Simulation summary

Calculations on a Ga atom (bonded to 5 O; to 4 O without the defect; 3.85 Å from the defect) at interstitial H (charge -1; as a hydroxyl; nearest metals Ga at 2.2 Å, Ga at 2.7 Å, Ga at 3.0 Å, Ga at 3.2 Å and Ga at 3.3 Å) in amorphous Ga2O3 with HSE06 on r²SCAN geometries (remark: such values missed their lab check; a learned potential made the glass; metals trap two of the electrons, and in HSE06 such forms are almost never as stable as charge +1; includes a lasting rearrangement of the glass) yield a quadrupole coupling C_Q of ⁷¹Ga of 27.1 MHz. Calculations on a Ga atom (bonded to 4 O; 3.66 Å from the defect) at an O vacancy holding one H (charge -1; as H on metal; the missing O was bonded to 1 In, 1 Ga and 2 Zn; nearest metals Zn at 1.4 Å, Ga at 1.6 Å, Zn at 2.3 Å, In at 2.4 Å and Ga at 3.4 Å) in amorphous phase of In-Ga-Zn-O with 1:3:2 cation stoichiometry with LAK on r²SCAN geometries (remark: such values missed their lab check; a learned potential made the glass; it may ionize in a larger cell; metals trap two of the electrons, and in HSE06 such forms are almost never as stable as charge +1) yield a quadrupole coupling C_Q of ⁷¹Ga of 20.3 MHz. With LAK on r²SCAN geometries, we obtain for a Ga atom (bonded to 4 O at 1.84 to 1.93 Å) in In-Ga-O in the amorphous phase (In:Ga at. ratio 3:1) (defect-free, melt-quenched sample 3) (remark: such values missed their lab check; a learned potential made the glass) a quadrupole coupling C_Q of ⁷¹Ga of -21.0 MHz. Calculations on a Ga atom (bonded to 4 O; 3.82 Å from the defect) at an O vacancy (charge 0; the missing O was bonded to 1 In and 2 Ga; nearest metals Ga at 1.5 Å, In at 1.9 Å, Ga at 2.7 Å, Zn at 3.2 Å and Zn at 3.3 Å) in low-density a-InGaZnO4 model with ρ = 4.75 g·cm⁻³ with LAK on r²SCAN geometries (remark: such values missed their lab check; a learned potential made the glass; the sign means little, as η is near 1) yield a quadrupole coupling C_Q of ⁷¹Ga of 13.9 MHz. Calculations on a Ga atom (bonded to 4 O at 1.82 to 1.88 Å) in amorphous phase of In-Ga-Zn-O with 1:1:2 cation stoichiometry (defect-free, melt-quenched sample 4) with r2SCAN meta-GGA (remark: such values missed their lab check; a learned potential made the glass) yield a quadrupole coupling C_Q of ⁷¹Ga of -14.5 MHz and a field-gradient asymmetry η of 0.73. With LAK on r²SCAN geometries, we obtain for a Ga atom (neighbours O at 1.82, 1.89, 1.94 and 2.19 Å; H at 1.68 Å; nearest metal Zn at 3.03 Å; 1.68 Å from the defect) at an O vacancy holding one H (charge -1; as H on metal; the missing O was bonded to 2 In and 1 Ga; nearest metals Ga at 1.7 Å, In at 2.1 Å, Zn at 2.7 Å, In at 3.4 Å and Zn at 3.5 Å) in amorphous phase of In-Ga-Zn-O with 4:2:3 cation stoichiometry (remark: such values missed their lab check; a learned potential made the glass; it may ionize in a larger cell; metals trap two of the electrons, and in HSE06 such forms are almost never as stable as charge +1; includes a lasting rearrangement of the glass) a quadrupole coupling C_Q of ⁷¹Ga of -16.0 MHz and a field-gradient asymmetry η of 0.57. Calculations on a Ga atom (bonded to 4 O at 1.83 to 1.90 Å) (the lower in coupling of 2 such) in In-Ga-O in the amorphous phase (In:Ga at. ratio 1:1) (defect-free, melt-quenched sample 3) with LAK on r²SCAN geometries (remark: such values missed their lab check; a learned potential made the glass; the sign means little, as η is near 1) yield a quadrupole coupling C_Q of ⁷¹Ga of -14.5 MHz. Calculations on a Ga atom (bonded to 5 O; 2.67 Å from the defect) at interstitial H (charge -1; as a hydroxyl; nearest metals Ga at 2.7 Å, Zn at 2.7 Å, In at 2.9 Å, In at 2.9 Å and In at 3.1 Å) in amorphous phase of In-Ga-Zn-O with 2:2:1 cation stoichiometry with LAK on r²SCAN geometries (remark: such values missed their lab check; a learned potential made the glass; metals trap two of the electrons, and in HSE06 such forms are almost never as stable as charge +1) yield a quadrupole coupling C_Q of ⁷¹Ga of 14.3 MHz.